r2SCAN predicts that Al_i in amorphous ZrSiO$_4$ (charge q = +3, E$_F$ − E$_{VBM}$ = E$_g$/2, mean of the per-cell minimum-energy sites) (remark: not checked against measurements; a learned potential made the glass) has a solution energy relative to bulk Al of -4.16 eV and an E$_{sol}$ vs. isolated Al atom of -7.75 eV. PBEsol gives Al-doped polar orthorhombic Hf$_{0.5}$Zr$_{0.5}$O$_2$ (Pca2₁) with Al on 6.25% of cation sites and charge-compensating vacancies on 1.56% of O sites ((001) film, equibiaxial strain -1%, one SQS realization (Hf$_{15}$Zr$_{15}$Al$_2$O$_{63}$), lowest unconstrained path found for polarization switching in 32 f.u.) (remark: not checked against measurements) a polarization switching barrier of 29.8 meV per formula unit. scalar-relativistic Hartree-Fock gives a neutral Na atom interacting with a neutral Ar atom in vacuum (lowest-energy state found, with respect to the isolated atoms) (remark: not checked against measurements) an E$_{int}$ at R = 0.4 Å of 968.3 eV, an E$_{int}$ at R = 0.45 Å of 736.6 eV, an E$_{int}$ at R = 0.5 Å of 547.9 eV, an E$_{int}$ at R = 0.6 Å of 309.2 eV, an E$_{int}$ at R = 0.7 Å of 186.0 eV and an E$_{int}$ at R = 0.8 Å of 119.7 eV. HISS gives a germanium dangling bond with two Si back-bonds and one Ge back-bond near the SiO$_2$/Si$_{0.5}$Ge$_{0.5}$(001) interface, Si$_{0.5}$Ge$_{0.5}$ relaxed (0.9 Å into the Si0.5Ge0.5 from interface 1, total charge 0, reaction: Ge• + H2O → Ge-OH + H) (remark: one path at one site in one model; the released atom ends up bonded, not free; not checked against measurements) an initial-state energy, E$_{IS}$, with the lone neutral dangling bond and H$_2$O in the gas phase as the energy zero of -0.03 eV and an E$_{TS}$ − E(DB⁰) − E(H$_2$O, gas) of 1.20 eV. PBE0-D3(BJ)/SMD//B3LYP-D4 with no outer waters gives the reaction [Cd(H$_2$O)$_7$]²⁺ + Cl⁻ ⇌ [CdCl(H$_2$O)$_5$]⁺ + 2 H$_2$O in aqueous solution (remark: the same calculation in ωB97M-V/SMD missed its lab check; the method's mean absolute error on like measurements is 8.8 log units) a log K for binding at 25 °C of 12.4. r2SCAN gives an O atom (neighbours In at 2.10 Å (which has 6 O), In at 2.18 Å (6 O), In at 2.23 Å (6 O); 2.8 Å from the defect) at an O vacancy (charge +1; the missing O was bonded to 3 In; nearest metals In at 2.0 Å, In at 2.1 Å, In at 2.9 Å, In at 3.2 Å and In at 3.7 Å) in a-InZnO (In:Zn = 2:1) (remark: not checked against measurements; a learned potential made the glass; it may ionize in a larger cell; this form is never the stable one in HSE06) an isotropic hyperfine interaction constant of the ¹⁷O nucleus of -61.5 MHz, a smallest-magnitude ¹⁷O A-tensor principal component of -55.5 MHz, a principal ¹⁷O HFCC (middle in magnitude) of -56.2 MHz and an oxygen-17 principal hyperfine parameter A of largest magnitude of -72.8 MHz. r2SCAN+rVV10 predicts that a slab model of the orthorhombic Pbcn Hf$_{0.5}$Zr$_{0.5}$O$_2$ (010) surface (free-standing, 2 cation layers) (clean slab, Hf and Zr on alternating planes, indexed to a 4.9 × 5.7 × 5.2 Å bulk cell) (remark: not checked against measurements; it may have no barrier to the lower form; only metastable) has a surface stress f along the 4.95 Å cell axis (f > 0 for tension) of -0.19 N/m, a surface stress perpendicular to the 4.95 Å cell edge (tensile positive) of -5.94 N/m and a magnitude of the shear component of the surface stress along the 4.95 Å axis of 0.03 N/m. LDA predicts that the perovskite compound CdZrO$_3$ (space group R3c, zero stress, pseudocubic axes with a ≤ b ≤ c) (remark: not checked against measurements) has a mean interoctahedral B–X–B bond angle of 143.4 ° and a maximum deviation of the cell angles from 90° of 2.6 °. transition-state theory on HSE06-D3(BJ)//r2SCAN+rVV10 predicts that the reaction [C2H3O2]* + Hf(OiPr)4 → OiPr* + [C2H3O2]Hf(OiPr)3 (Hf(OiPr)4 = tetraisopropoxohafnium) at a full inhibitor layer of acetic acid (bound by AcOH + OH* → C2H3O2* + H2O; 3.4 per nm²), less one molecule per cell, on amorphous SiO2 with 4.1 OH per nm² (1.45 nm² cell, gas at 10 Pa) (remark: not checked against measurements; an unconfirmed saddle; one patch of a glass that a learned potential made; the slab has a lower form; with estimated vibrations) has a log10 of the rate constant from the adsorbed state in s⁻¹ at 250 °C of 4.0. scalar-relativistic r2SCAN gives a neutral Al atom interacting with a neutral Au atom in vacuum (Al → Au (at rest), vs. E$_{lab}$, classical scattering on the repulsive part of V(r), lowest state found) (remark: not checked against measurements) a S$_n$(E = 114 eV) of 95.9 eV Å², a S$_n$(E = 341 eV) of 178 eV Å², a S$_n$(E = 1137 eV) of 308 eV Å² and a S$_n$(E = 3411 eV) of 466 eV Å². HSE06 gives N on O's site in monoclinic ZrO2 (P21/c) (on the 4e site with 3 Zr + 1 O neighbours at a mean 2.21 Å) (remark: an unsure finite-size correction; the carriers may be the host's own; a charge may not be stable; the host's gap may be too narrow; not checked against measurements) a transition level (5+/4+) above E$_v$ of 0.63 eV and a transition level (5+/4+) below E$_c$ of 4.64 eV. LAK on r2SCAN geometries gives an O atom (bonded to 4 In; 3.14 Å from the defect) at an O vacancy (charge 0; the missing O was bonded to 3 In; nearest metals In at 1.9 Å, In at 2.4 Å, In at 3.1 Å, In at 3.7 Å and In at 3.8 Å) in amorphous In$_2$O$_3$ (remark: such values missed their lab check; a learned potential made the glass; the structure isn't a minimum in HSE06; it may ionize in a larger cell; includes a lasting rearrangement of the glass) a nuclear quadrupole coupling constant C_Q of ¹⁷O of -1.78 MHz. r2SCAN+rVV10 gives the reaction BH2* → BH* + H* (decomposition of an adsorbed fragment; the group's H moves to a surface Si atom that is three or more bonds from its site, and its B atom bonds to a surface Si atom that is two bonds from its site) at the two atoms of one dimer (Si-BH2 and Si-H) on otherwise clean silicon(001)-2×1, strained by −3.0% in-plane (surface cell area 2.22 nm²) (remark: the surface rearranged as it relaxed) a zero-point correction to the activation barrier of -0.12 eV. r2SCAN predicts that an O atom (bonded to 3 In and 1 Zn; 3.37 Å from the defect) at interstitial H (charge -1; as a hydroxyl; nearest metals Zn at 2.7 Å, In at 2.8 Å, In at 2.8 Å, In at 2.8 Å and Zn at 2.9 Å) in a-In–Ga–Zn–O with cation ratio In:Ga:Zn = 5:1:3 (remark: not checked against measurements; a learned potential made the glass; it may ionize in a larger cell; metals trap two of the electrons, and in HSE06 such forms are almost never as stable as charge +1; includes a lasting rearrangement of the glass; without the cell's charged background, about 0.2 eV higher per unit of positive charge; with the core hole its sign may differ) has an initial-state chemical shift of the O 1s binding energy from its mean in the defect-free film of -0.66 eV and an initial-state O 1s core-level binding energy shift relative to the same atom in the defect-free structure of -0.47 eV. r2SCAN+rVV10 gives a shorted capacitor of tetragonal (P4mm) BaTiO3 (001) between SrO-ended SrRuO3(001) electrodes (17 cation planes thick, ending in TiO2, cubic perovskite SrRuO3 strained to fit the film, abrupt single-domain model, with Hf in place of all the outermost cations at its top interface, polarized away from the top interface, planes counted from the interface that the polarization points away from) (remark: not checked against measurements) an out-of-plane component of the cation–anion relative polar displacement for cation layer 13 of 0.10 Å, an out-of-plane component of the cation–anion relative polar displacement for cation layer 14 of 0.08 Å, an out-of-plane component of the cation–anion relative polar displacement for cation layer 15 of 0.10 Å, an out-of-plane component of the cation–anion relative polar displacement for cation layer 16 of 0.09 Å and an out-of-plane component of the cation–anion relative polar displacement for cation layer 17 of 0.06 Å. r2SCAN+rVV10 gives non-polar orthorhombic (Pbcn) Hf0.5Zr0.5O2 with Si on 12.5% of the cation sites (stress-free, one quasi-random Hf14Zr14Si4O64 cell) a mean atomic charge of Si from Bader analysis of 3.32 e, a mean atomic charge of Hf from Bader analysis of 2.72 e, a mean atomic charge of Zr from Bader analysis of 2.69 e and a mean atomic charge of O from Bader analysis of -1.39 e. HSE06 gives a Cl-for-O substitution in romarchite (SnO) (chemical potentials referenced to the elemental phases) (remark: an unsure finite-size correction; not checked against measurements) a defect formation energy E^f for a mid-gap Fermi level of 3.44 eV, a ground-state defect charge for E$_F$ − E$_V$ = E$_g$/2 of 1 e and a formation energy at the VBM for charge state +1 of 3.27 eV. PBEsol gives tetragonal La$_2$Pd$_2$In (P4/mbm) (DFT-r2SCAN optimised crystal structure) a mean Fermi velocity v$_F$ of 4.08 ×10⁵ m/s. rev-vdW-DF2 gives SiHI$_2$(ads) on Si-terminated t-MoSi$_2$(112) with preadsorbed Si (16.9 nm⁻²) (1.24 nm² surface supercell) (remark: the surface itself rearranges; the layer rearranges into a lower form than its reference; the layer has a lower arrangement that the search missed) a q$_{Bader}$(ads) of -0.19 e, a change in work function due to adsorption of -0.04 eV and a harmonic ν$_{max}$ of the adsorbate of 2116 1/cm. a collision-limit estimate on ωB97M(2)//PBE0-D3(BJ) predicts that the gas-phase reaction BH3 → BH2 + H (remark: not checked against measurements) has a log10 of an upper bound on the high-pressure rate constant in s⁻¹ at 200 °C of -31.7, a log10 of an upper bound on the high-pressure rate constant in s⁻¹ at 300 °C of -23.2 and a log10 of an upper bound on the high-pressure rate constant in s⁻¹ at 400 °C of -17.2. binary-encounter-Bethe (BEB) theory on Hartree-Fock orbitals with an ωB97M-V threshold predicts that gaseous MoCpMe2 (name: (cyclopentadienyl)dimethylmolybdenum) (remark: not checked against measurements; Hartree-Fock's electronic state may differ from DFT's; a ground state's spin is unsure) has a maximum total ionisation cross section by electron impact of 22.0 Å² and an energy of the electron-impact ionisation cross-section maximum of 72 eV. r2SCAN+rVV10 predicts that wurtzite AlN with Mg on 8.33% of the cation sites and Ti on 8.33% of the cation sites ((0001) film at 0% biaxial strain, one quasi-random Al40Mg4Ti4N48 cell) (remark: not checked against measurements) has a static dielectric constant perpendicular to c at fixed strain of 8.55 and a static k value along c at fixed strain of 10.92. RPBE predicts that a single vacancy in Rh (in the lowest-energy configuration along its migration path) (remark: the same calculation in PBEsol missed its lab check) has a one third of the trace of the isotropic elastic dipole tensor, Tr(P)/3 (positive if the defect expands the lattice) of -7.3 eV. rev-vdW-DF2//r2SCAN+rVV10 gives SiMe3(NHSiMe3) adsorbed on bare Si0.5Ge0.5(100), with buckled dimers (p(2×2)) (adsorbed as the whole molecule, 0.82 per square nanometre) (remark: the same calculation in r2SCAN+rVV10 missed its lab check; one random arrangement of the alloy) an E$_{slab}$+ads − E$_{slab}$ − E$_{ads}$,free of -0.78 eV. LAK on r2SCAN geometries predicts that an O atom (neighbours Zn at 1.97 Å (which has 4 O), In at 2.15 Å (6 O), In at 2.17 Å (6 O); H at 2.26 Å; 2.26 Å from the defect) at interstitial H (charge 0; as H on metal; nearest metals Zn at 1.7 Å, In at 2.5 Å, Zn at 3.1 Å, In at 3.1 Å and In at 3.3 Å) in a-In–Ga–Zn–O with cation ratio In:Ga:Zn = 5:1:6 (remark: a learned potential made the glass; the structure isn't a minimum in HSE06; this form is never the stable one in HSE06) has an isotropic hyperfine interaction constant of the ¹⁷O nucleus of -61.0 MHz, a smallest-magnitude ¹⁷O A-tensor principal component of -22.0 MHz, a principal ¹⁷O HFCC (middle in magnitude) of -23.0 MHz and an oxygen-17 principal hyperfine parameter A of largest magnitude of -139 MHz. rev-vdW-DF2//r2SCAN+rVV10 gives the etch step COF2(g) → COF (on 1 O) + F (on 1 Ti) (COF2 breaking its C-F bond) on bare rutile TiO2(110) (1.15 nm² cell) (remark: not checked against measurements; sensitive to the slab's thickness) a ΔE$_{ads}$ before reaction (negative if bound) of -0.57 eV and a reaction energy referenced to the separated reactants of -1.61 eV. HSE06 on r2SCAN+rVV10 geometries predicts that magnesium- and titanium-codoped wurtzite AlN, with 4.17% and 4.17% of cation sites occupied, respectively (stress-free, single Al$_{44}$Mg$_2$Ti$_2$N$_{48}$ special quasirandom structure, collective polarization reversal through the hexagonal-BN-like intermediate) (remark: not checked against measurements) has a polarization switching barrier of 185.0 meV per formula unit. r2SCAN-D4//PBE0-D3(BJ) gives the gas-phase reaction AsEt3 → AsHEt2 + C2H4 (remark: not checked against measurements) a molar enthalpy of reaction, Δ_rH_m, at 298 K of 113.8 kJ mol⁻¹. optB88-vdW//r2SCAN+rVV10 predicts that the reaction Ru(dmbd)(CO)3 → Ru(dmbd)(CO)2* + CO* (Ru(dmbd)(CO)3 = tricarbonyl(2,3-dimethylbutadiene)ruthenium) at a full inhibitor layer of 3-hexyne (bound by hexyne → C6H9* + ½ H2; 3.2 per nm²) on bare Ru(0001) (1.57 nm² cell) (remark: not checked against measurements) has a transition-state energy referenced to the reactants at infinite separation of 1.25 eV, an activation barrier relative to the adsorbed state of 1.82 eV and a reaction energy with the products still adsorbed, referenced to the separated reactants of -0.55 eV. dielectric-dependent range-separated hybrid r2SCAN predicts that Ti adatom on free-standing monolayer GaSe (remark: the same atoms are lower as another defect; such values missed their lab check) has a donor level (1+/0) above E$_v$ of 1.77 eV, a donor level (1+/0) below E$_c$ of 1.96 eV, an ε(+1/0) vs. vacuum of -5.02 eV, an acceptor level (0/1-) above E$_v$ of 2.72 eV, an acceptor level (0/1-) below E$_c$ of 1.02 eV and an ε(0/-1) vs. vacuum of -4.08 eV. HSE06 on r2SCAN geometries gives an O atom (bonded to 2 In and 2 Ga; 2.96 Å from the defect) at an O vacancy (charge 0; the missing O was bonded to 1 In, 1 Ga and 1 Zn; nearest metals Ga at 1.8 Å, In at 2.1 Å, Zn at 2.4 Å, Ga at 2.8 Å and Ga at 3.2 Å) in amorphous InGaZnO4 (remark: such values missed their lab check; a learned potential made the glass; it may ionize in a larger cell) a nuclear quadrupole coupling constant C_Q of ¹⁷O of 2.41 MHz. r2SCAN+rVV10 predicts that initially bare (10$\bar{1}$0)-oriented GaN after a surface uptake of 1.0 × 10¹⁴ HF/cm² (surface unit cell of 0.99 nm²) has an avg. Bader partial charge, added F on 1 Ga of -0.76 e and a mean F-Ga bond length for added F bonded to 1 Ga of 1.767 Å.